Computed values

formula & space group & method & rigidity modulus [GPa] & Young's modulus [GPa] \\
\hline
potassium gadolinium iodide K$_3$GdI$_6$ & P2$_1$/c & DFT (r2SCAN) & 4 & 11 \\
terbium cobalt germanide Tb$_2$Co$_2$Ge & Cmmm & DFT (r2SCAN) & 36 & 95 \\